Calculated properties

Crystal  Symmetry  Case  Theory  Remark  Result
monoclinic (P21/c) Hf0.5Zr0.5O2 with Zn on 3.12% of the cation sites and compensating vacancies on 1.56% of the O sites  -  stress-free, one quasi-random Zr16Hf15ZnO63 cell  r²SCAN+rVV10  -  mean Born effective charge of Zn 2.45 e; mean Born effective charge of Hf 5.16 e; mean Born effective charge of Zr 5.23 e; mean Born effective charge of O -2.60 e
bimolecular oxidative-addition reaction between IrCl(CO)3(g) and H2O(g) producing IrH(OH)Cl(CO)3(g)  -  -  ωB97X-D3(BJ)  -  O-H distance (broken bond, in the product) 2.49 Å; O-H Mayer bond order (broken bond, in the product) 0.02; Ir-O distance (new bond in the product) 2.02 Å; Ir-O Mayer bond order (new bond in the product) 0.73; Ir-H distance (new bond in the product) 1.59 Å; Ir-H Mayer bond order (new bond in the product) 0.79
InGaZnO4 in the amorphous state  -  Zn atom (bonded to 4 O; 3.88 Å from the defect) at an O vacancy (charge +2; the missing O was bonded to 3 In; nearest metals In at 2.1 Å, In at 2.2 Å, In at 2.2 Å, Zn at 3.0 Å and In at 3.2 Å)  HSE06 on r²SCAN geometries  such values missed their lab check; a learned potential made the glass  quadrupole coupling C_Q of ⁶⁷Zn 22.2 MHz
H2 adsorbed on the Rh(111) surface precovered with 9.9 × 10^14 CO/cm²  -  surface cell area 1.01 nm²  rev-vdW-DF2  this method missed its lab check on clean surfaces; it may split as it lands  change in adsorption energy from the clean surface (positive if weaker) 0.32 eV
adsorbed atomic Cu on Al/Cu-terminated CuAl(20-1) (C2/m phase)  -  β = 125° unit cell, top atoms displaced to the lowest-energy structure found in the original surface cell  DFT (PBEsol)  not checked against measurements; this form of the face wouldn't be stable in equilibrium  effective formation energy (against the bulk, stoichiometric crystal at 300 °C) 0.77 eV
TiO2 (anatase, 8 f.u.) with Ti partially replaced by 1 Sc and 1 Sb  -  energetically most favorable arrangement found, no external stress, Cm space group, axes of the anatase parent cell with a ≤ b  r²SCAN+rVV10  this method missed its lab check; the cell is polar, so this may be a frozen ferroelectric's response  soft-mode frequency along a 44 cm-1; soft-mode frequency along b 56 cm-1; soft-mode frequency along c 324 cm-1; soft-mode share of the ionic permittivity along a 0.62; soft-mode share of the ionic permittivity along b 0.27; soft-mode share of the ionic permittivity along c 0.18
amorphous phase of In-Ga-Zn-O with 3:2:1 cation stoichiometry  -  In atom (with a share of the trapped electrons; neighbours O at 2.13, 2.20, 2.22, 2.28 and 2.59 Å; nearest metal In at 2.87 Å; 2.07 Å from the defect) at an O vacancy (charge 0; the missing O was bonded to 2 In and 2 Ga; nearest metals In at 2.1 Å, In at 2.1 Å, Ga at 2.1 Å, Ga at 2.4 Å and In at 3.5 Å)  HSE06 on r²SCAN geometries  such values missed their lab check, which had only other elements; a learned potential made the glass  quadrupole coupling C_Q of ¹¹⁵In -249 MHz; field-gradient asymmetry η 0.71
gaseous Ru(MeCp)(dmpd)  -  dmpd: 2,4-dimethylpentadienyl  PBE0-D3(BJ)  -  shortest Ru-C distance (centre to ligand) 2.147 Å; longest Ru-C distance (centre to ligand) 2.233 Å; intrinsic atomic orbital charge on the central Ru 0.66 e; Bader charge on the central Ru 0.68 e
GaMe3 adsorbed on Si0.5Ge0.5(100)-(2×1), with one H on each dimer atom  -  coverage 0.82 × 10¹⁴ cm⁻², molecular state  r²SCAN+rVV10  not checked against measurements; one random arrangement of the alloy; at best metastable, as a reacted form is lower in r2SCAN+rVV10  adsorption energy (negative if bound) -0.50 eV
amorphous phase of In-Ga-Zn-O with 5:1:6 cation stoichiometry  -  O atom (neighbours Zn at 1.96 Å (which has 4 O), Zn at 1.99 Å (4 O), In at 2.05 Å (5 O); 3.53 Å from the defect) at an O vacancy (charge 0; the missing O was bonded to 2 In and 1 Ga; nearest metals Ga at 1.5 Å, In at 1.8 Å, Zn at 3.2 Å, In at 3.3 Å and Zn at 3.4 Å)  LAK ΔSCF on r²SCAN geometries  not checked against measurements; a learned potential made the glass; includes a lasting rearrangement of the glass  core-level O 1s binding-energy shift (relative to its element's mean in the defect-free film) -0.36 eV
W(NtBu)2(NMe2)2 adsorbed on β-Si3N4(0001) with 6.0 OH and 6.0 NH per nm²  -  coverage 0.67 × 10¹⁴ cm⁻², molecular state  r²SCAN+rVV10  not checked against measurements; the surface is metastable, as it has a lower form  adsorption energy (negative if bound) -1.06 eV
α-cristobalite SiO2(101) surface with a single-silanol density of 4.9 nm⁻²  -  reaction O-Mo(NtBu)2(NMe2)* + H → O-Mo(NtBu)2* + HNMe2 (ligand's removal by a hydrogen atom; following O-H* + Mo(NtBu)2(NMe2)2 → O-Mo(NtBu)2(NMe2)* + HNMe2; the grafted Mo is bonded to one O of the surface), 1.63 nm² surface cell  transition-state theory on HSE06-D3(BJ)//r²SCAN+rVV10  not checked against measurements; the surface has already gained unpaired spins  log10 of the rate constant of crossing the barrier in s⁻¹ (from the adsorbed state, 100 °C) 9.6; log10 of the rate constant of crossing the barrier in s⁻¹ (from the adsorbed state, 200 °C) 10.4; log10 of the rate constant of crossing the barrier in s⁻¹ (from the adsorbed state, 300 °C) 10.8; log10 of the rate constant of crossing the barrier in s⁻¹ (from the adsorbed state, 400 °C) 11.2
OH-terminated amorphous HfO2 (6.7 OH nm⁻²)  -  reaction [C2H5O]* + Hf(NMe2)4 → NMe2* + [C2H5O]Hf(NMe2)3 (Hf(NMe2)4 = tetrakis(dimethylamido)hafnium) at a full inhibitor layer of ethanol (bound by EtOH + OH* → C2H5O* + H2O; 5.9 per nm²), 1.19 nm² surface unit cell, gas-phase pressure of 10 Pa  transition-state theory on HSE06-D3(BJ)//r²SCAN+rVV10  not checked against measurements; from a constrained structure, not a true saddle; one patch of a glass that a learned potential made; with estimated vibrations  log10 of the net rate per site in s⁻¹, ignoring competing reactions (150 °C) -30.8; log10 of the net rate per site in s⁻¹, ignoring competing reactions (250 °C) -26.4; log10 of the net rate per site in s⁻¹, ignoring competing reactions (350 °C) -23.4
Ag_5 on clean TiN(100)  -  minimum-energy configuration found, non-reacted with the surface  RPBE  the same calculation in r2SCAN+rVV10 missed its lab check; a larger cell may hold a lower, longer shape  binding energy per atom against isolated adatoms (positive if bound) 0.36 eV; energy per atom relative to the bulk metal 0.70 eV; binding energy per atom against free atoms (positive if bound) 1.32 eV; energy to split into adsorbed clusters of 3 and 2 atoms 0.68 eV
surface-bound H2O on aluminum-terminated Al3Ta(110)  -  -  rev-vdW-DF2  this method missed its lab check  adsorption energy (negative if bound) -0.55 eV
migration of CH3CH(CH2)CH3 from adsorbed Al(CH3CH(CH2)CH3)(acac) onto the Al/Co-terminated CoAl(110) surface to leave adsorbed Al(acac)  -  acac: acetylacetonate  harmonic transition-state theory on RPBE//rev-vdW-DF2  an earlier saddle may be higher  log10 of the backward rate constant in s⁻¹ (300 °C, per site at unit coverages) 5.5
bare tungsten(110)  -  reaction MoCp2H2 → MoH(C5H5)2* + H* (MoCp2H2 = bis(cyclopentadienyl)dihydridomolybdenum) at a full inhibitor layer of bis(dimethylamino)dimethylsilane (bound by SiMe2(NMe2)2 → SiC4H12N* + C2H6N*; 1.3 per nm²), 1.48 nm² supercell  r²SCAN+rVV10  the inhibitors move aside, over an unknown barrier  Bader charge of the reacting W atom at the transition state 0.19 e; Bader charge of the reacting Mo atom at the transition state 0.86 e; Bader charge of the reacting H atom at the transition state -0.41 e
gas-phase dissociative electron attachment e⁻ + MeOCH2CH2OMe → CH3OCH2CH2OCH2⁻ + H  -  parent molecule: 1,2-dimethoxyethane  ωB97M-V//ωB97X-D3(BJ)  not checked against measurements  thermochemical threshold energy at 0 K 3.94 eV
clean Ge(001)-2×1 with −1.5% in-plane biaxial strain  -  reaction BH3(g) → BH2* + H* (dissociative adsorption) at the two atoms of one dimer (bare Ge and bare Ge), 2.48 nm² surface cell  r²SCAN+rVV10  other bonds change too  length of the new B-Ge bond in the product 1.99 Å; length of the new H-Ge bond in the product 1.55 Å
substitutional Cu at a lattice site 0.8 Å below the stepped Ru(10-15) surface  -  -  rev-vdW-DF2  this method missed its lab check on pure metals  substitution energy (Cu taken from solid Cu, Ru returned to solid Ru) 0.16 eV; segregation energy (from the like site 3.9 Å deep, negative if this site is favored) -0.68 eV
the gas-phase dissociation [LiBr]2 → LiBr + LiBr  -  -  r²SCAN-D4//ωB97X-D3(BJ)  not checked against measurements  bond dissociation energy at 0 K 2.02 eV
gas-phase reaction MoO2Br2 + Si(NH2)4 → MoO(NHSi(NH2)3)(OH)Br2  -  second reactant: a molecular model of an amino group; surface modeled: silicon nitride  ωB97M-V//ωB97X-D3(BJ) (ωB97X-V for some structures)  another of the model's groups binds in the highest saddle, which may lie too low  Eckart tunneling factor at the highest transition state (100 °C) 2.2; Eckart tunneling factor at the highest transition state (200 °C) 1.6; Eckart tunneling factor at the highest transition state (300 °C) 1.4; Eckart tunneling factor at the highest transition state (400 °C) 1.3
amorphous phase of In-Ga-Zn-O with 4:2:3 cation stoichiometry  -  In atom (bonded to 5 O; 3.36 Å from the defect) at an O vacancy (charge 0; the missing O was bonded to 3 In; nearest metals In at 1.5 Å, In at 2.1 Å, In at 2.5 Å, Zn at 2.8 Å and Zn at 3.3 Å)  DFT (r2SCAN)  such values missed their lab check, which had only other elements; a learned potential made the glass  quadrupole coupling C_Q of ¹¹⁵In -77 MHz; field-gradient asymmetry η 0.58
H atom transfer from adsorbed SiHBr2 to the Si-terminated C54-TiSi2(111) surface, leaving SiBr2*  -  -  optB88-vdW//rev-vdW-DF2  the same calculation in rev-vdW-DF2 missed its lab check  activation barrier from the adsorbed reactant 0.27 eV
ZnO (P63mc) with Br on 2.78% of the O sites (1.2×10²¹ cm⁻³)  -  periodic array of neutral dopants, at the undoped r2SCAN lattice, no spin-orbit coupling  LAK on r²SCAN geometries  the same calculation in HSE06 missed its lab check  rise of the absorption edge (undoped host with as many electrons in rigid bands) 1.319 eV; optical effective mass (undoped host with as many electrons in rigid bands) 0.469 m_e; unscreened plasma energy (undoped host with as many electrons in rigid bands) 1.86 eV
amorphous phase of In-Ga-Zn-O with 1:3:2 cation stoichiometry  -  Ga atom (neighbours O at 1.82, 1.86, 1.89 and 2.00 Å; nearest metal Ga at 2.84 Å; 1.82 Å from the defect) at an O vacancy (charge +1; the missing O was bonded to 2 Ga and 1 Zn; nearest metals Ga at 1.7 Å, Ga at 1.8 Å, Zn at 2.0 Å, Ga at 2.7 Å and Zn at 3.4 Å)  HSE06 on r²SCAN geometries  a learned potential made the glass; this form is never the stable one in HSE06  net s spin on the atom (in its PAW sphere) 0.004 electrons; net p spin on the atom (in its PAW sphere) 0.011 electrons; net d spin on the atom (in its PAW sphere) 0.007 electrons
4-atom silver cluster on the (111) surface of silver  -  minimum-energy configuration found, non-reacted with the surface  RPBE  the same calculation in r2SCAN+rVV10 missed its lab check  binding energy per atom against isolated adatoms (positive if bound) 0.13 eV; energy to detach one atom as an isolated adatom 0.30 eV; energy per atom relative to the bulk metal 0.35 eV; binding energy per atom against free atoms (positive if bound) 1.67 eV; energy to split into adsorbed clusters of 2 and 2 atoms 0.41 eV
additional antimony atom in the amorphous SiO2 matrix  -  q = 0, average of the lowest-energy sites of the cells  DFT (r2SCAN)  not checked against measurements; a learned potential made the glass  solution energy (against bulk Sb) 2.54 eV; solution energy (against a free Sb atom) 0.00 eV
amorphous MoO3 with 4.1 OH/nm² (model of the native oxide on Mo)  -  reaction O-H* + Ru(C6H6)(chd) → O-Ru(C6H6)(chd·H)* (Ru(C6H6)(chd) = (benzene)(1,3-cyclohexadiene)ruthenium), 1.46 nm² surface unit cell, gas-phase pressure of 10 Pa  transition-state theory on optB88-vdW//r²SCAN+rVV10  r2SCAN+rVV10 missed its lab check on sticking probabilities; a lower path may exist; from a constrained structure, not a true saddle; its electronic state is in doubt; one patch of a glass that a learned potential made; the product can fall back, so it assumes a further step that takes 1 s; with estimated vibrations  log10 of the net rate per site in s⁻¹, ignoring competing reactions (150 °C) -5.7; log10 of the net rate per site in s⁻¹, ignoring competing reactions (250 °C) -2.3; log10 of the net rate per site in s⁻¹, ignoring competing reactions (350 °C) -1.4; log10 of the net rate per site in s⁻¹, ignoring competing reactions (450 °C) -3.0
α-GaN  -  oxygen-zinc pair (O_N–Zn_Ga), charge 0, atom: O with 3 Ga at 1.96 to 1.98 Å and 1 Zn at 2.19 Å, part of the defect  r²SCAN ΔSCF  such values missed their lab check  core-level O 1s binding-energy shift (relative to O on N's site at charge +1) -0.74 eV; initial-state part of the O 1s shift (relative to O on N's site at charge +1) -0.82 eV; final-state (screening) part of the O 1s shift (relative to O on N's site at charge +1) 0.08 eV
the reaction C2H6* → C2H5* + H* on Ir(211)  -  -  r²SCAN+rVV10//rev-vdW-DF2  not checked against measurements  reaction energy (each species adsorbed separately) -0.95 eV
Rh2Si  Pnma  jump of one host Rh atom into a neighboring Rh vacancy, 2.8 Å jump with fractional vector -0.18, -0.5, -0.23, from the 4c Rh site whose nearest neighbor is Si at 2.47 Å to the 4c Rh site whose nearest neighbor is Si at 2.39 Å  LAK + a wind-force scattering model  the same calculation in r2SCAN missed its lab check; its sign is often wrong in transition metals  electron-wind coefficient K, the wind's effective charge times the resistivity (negative if pushed along the electron flow) (current along the jump) -64 μΩ cm